Simulation summary

At the r²SCAN+rVV10 level, polar orthorhombic (Pca21) Hf0.5Zr0.5O2 with Al on 6.25% of the cation sites, Ge on 3.12% of the cation sites and compensating vacancies on 1.56% of the O sites (stress-free, one quasi-random Zr15Hf14Al2GeO63 cell, uniform polarization reversal with the polar and spacer layers swapping roles) shows a volume per cation site (at the transition state) of 33.16 Å³ and a calculated band gap (at the transition state) of 4.03 eV.
According to rev-vdW-DF2//r²SCAN+rVV10, the reaction SiH2CH3* → SiH* + CH4(g) (elimination from an adsorbed fragment; the group's CH3 leaves with one of its own H atoms) at two bonded surface atoms (Ge-SiH2CH3 and Ge-H) on otherwise H-covered Ge(110) (1.36 nm² cell) (remark: not checked against measurements) has a reaction energy (to the separated products) of 1.48 eV, a reaction energy (to the adsorbed products, before desorption) of 1.36 eV and a desorption energy of the gaseous product of 0.12 eV.
At the r²SCAN ΔSCF on HSE06 geometries level, an added O atom (bonded to 1 H at 0.96 Å and 1 Si at 1.65 Å with an angle of 114°; 0.3 Å into the amorphous SiO2 from the interface) at a regular Si-Si bond with added H and OH (charge 0; 0.6 Å into the Si from the interface) in a stack of SiO2 on Si(001) (model 2) (remark: atoms' shifts narrowly missed their lab check; one small model of the interface) shows a core-level O 1s binding-energy shift (relative to the mean line inside the amorphous SiO2 without the defect) of -0.62 eV.
According to PBE0-D3(BJ)/SMD//B3LYP-D4, ethylenediamine-promoted Si–O bond hydrolysis of the SiO2 cluster model SiF3-OSi(OH)3 in water (1 M etchant, 3 more waters treated explicitly, associative channel) (remark: this method missed its lab check; the change with temperature is unreliable) has a log10 of the Eyring rate per bond in s⁻¹ (80 °C, 1 mol/L of etchant) of 5.9.
According to r²SCAN+rVV10, the band of the torsion of OH bonded to Hf (one mode per cell) at the reacting site before the step O-H* + HfBr4 → O-HfBr3* + HBr on hydroxylated monoclinic HfO2(-111), with 2.3 terminal OH and 2.3 bridging OH per nm² (1.3 nm² cell) has a share of the named motion in the band of 71 %.
At the rev-vdW-DF2 level, the reaction Al(N(CH3)2)(hfac)* → Al(hfac)* + N(CH3)2* on Al-terminated θ-CuAl2(001) (hfac: hexafluoroacetylacetonate) (remark: the barrier may be far too high, as the path may not begin at the reactant's lowest pose) shows a Al-N distance in the transition state (breaking bond) of 3.20 Å, a magnitude of the transition state's imaginary frequency (rigid slab) of 59 cm-1, a net Bader charge on the adsorbate in the transition state of -2.11 e and a zero-point correction to the forward barrier of -0.06 eV.
At the r²SCAN+rVV10 level, a single Ti adatom on free-standing monolayer h-BN with one B monovacancy under 4% biaxial tensile strain (adatom at its adsorption site, supercell with 71 sheet atoms) shows a highest filled level relative to the vacuum (on the atom's side) of -3.95 eV and a lowest empty level relative to the vacuum (on the atom's side) of -2.32 eV.
According to r²SCAN+rVV10//rev-vdW-DF2, Al(CH3)_ads + H_ads → Al_ads + CH4_ads on the (0001) surface of cobalt (remark: the same calculation in rev-vdW-DF2 missed its lab check) has an activation barrier from the separately adsorbed reactants of 2.22 eV.
According to r²SCAN+rVV10, the reaction Ru(EtCp)2 → C14H17Ru* + H* (by C-H scission; Ru(EtCp)2 = bis(ethylcyclopentadienyl)ruthenium) at a full inhibitor layer of 3-hexyne (bound by hexyne → C6H9* + ½ H2; 3.4 per nm²), less one molecule per cell, on bare W(110) (1.48 nm² cell) has a reacting C-H distance at the transition state of 1.60 Å, a reacting H-W distance at the transition state of 1.82 Å and a reacting C-W distance at the transition state of 2.46 Å.
At the LAK on r²SCAN geometries level, a Zn atom (bonded to 4 O; to 5 O without the defect; 2.58 Å from the defect) at interstitial H (charge -1; as a hydroxyl; nearest metals Zn at 2.6 Å, Ga at 2.7 Å, In at 2.7 Å, Zn at 2.8 Å and Ga at 2.8 Å) in a-InGaZnO4 (remark: such values missed their lab check; a learned potential made the glass; metals trap two of the electrons, and in HSE06 such forms are almost never as stable as charge +1) shows a quadrupole coupling C_Q of ⁶⁷Zn of 23.3 MHz.
According to RPBE, Pd at the Cu/SiO2 coincidence phase boundary, (111) plane of Cu against the O-terminated (0001) plane of α-quartz SiO2 (A = 0.66 nm² per solute, coincidence lattice of 4:1 surface meshes, azimuthal rotation 0°, SiO2 strained by 2.8% and 2.8%) (remark: not checked against measurements; an idealized interface, with no sites tried inside the SiO2) has a segregation energy from a substitutional site in bulk Cu (negative if bound) (most stable site) of 0.06 eV.
At the rev-vdW-DF2//r²SCAN+rVV10 level, the reaction Mo(CO)6 → Mo(CO)5* + CO on hydroxylated (-111) surface of monoclinic ZrO2, with 4.5 bridging OH groups per nm² (supercell area of 1.33 nm²) (remark: r2SCAN+rVV10 missed its lab check on barriers) shows an activation barrier (from the adsorbed state) of 1.06 eV and a transition-state energy (relative to the separated reactants) of 0.56 eV.
At the r²SCAN+rVV10 level, one HCl molecule in Si22C22O33H66 supercell representing low-k OSG (SiCOH) with one terminal methyl per Si (lowest-energy interstitial site of one cell, centre 2.7 Å from the nearest pristine host atom, shortest contact with the host H···O 1.80 Å, static configuration) (remark: the glass is a bond-switching model) shows a Bader charge of the molecule of -0.03 e, a bond length in the molecule of 1.311 Å, a largest displacement of an atom of the glass of 0.24 Å and a strain energy of the glass of 0.04 eV.
According to LDA, rutile-phase TiO2 with 4 substitutional Ce on the Ti sublattice per 8-formula-unit supercell (single SQS, zero stress, space group P1, ideal rutile axes with a ≤ b) (remark: the same calculation in PBEsol on the r2SCAN+rVV10 structure missed its lab check; the rutile cell is partly reconstructed) has an optical permittivity along a of 6.56, an optical permittivity along b of 6.73 and an optical permittivity along c of 7.76.
According to transition-state theory on optB88-vdW//r²SCAN+rVV10, the reaction [C3H7O]* + Ru(EtCp)2 → EtCp* + [C3H7O]Ru(EtCp) (Ru(EtCp)2 = bis(ethylcyclopentadienyl)ruthenium) at a full inhibitor layer of isopropanol (bound by iPrOH → C3H7O* + ½ H2; 3.8 per nm²) on bare Ru(0001) (1.57 nm² cell, gas at 10 Pa) (remark: not checked against measurements; from a constrained structure, not a true saddle; the products lie above the transition state; the separated products may be too high; the top may be a constrained point on the way into the layer; with estimated vibrations) has a log10 of the net rate per site in s⁻¹, ignoring competing reactions (150 °C) of -20.0, a log10 of the net rate per site in s⁻¹, ignoring competing reactions (250 °C) of -15.5 and a log10 of the net rate per site in s⁻¹, ignoring competing reactions (350 °C) of -12.6.
According to PBEsol, a 2-atom Au cluster on Rh(111) (lowest heaped or upright form) has a shortest Au-Au distance within the cluster of 2.49 Å, a shortest distance to a surface Rh atom of 2.65 Å, a net Bader charge on the cluster of -0.25 e, a net Hirshfeld spin moment on the cluster of 0.0 μB and an adhesion energy against the free cluster frozen in this shape (positive if bound) of 2.74 eV.